PBEsol+D3(BJ) gives CaLiSn (I4/mmm) (on the lattice of CaLiBi) a theoretical band-gap energy of 0.00 eV.
LAK predicts that Mo2C (P-3m1) has a density of states within about 0.2 eV of the Fermi energy of 0.487 states/eV per atom and a mean Fermi speed of 6.304 10⁵ m/s.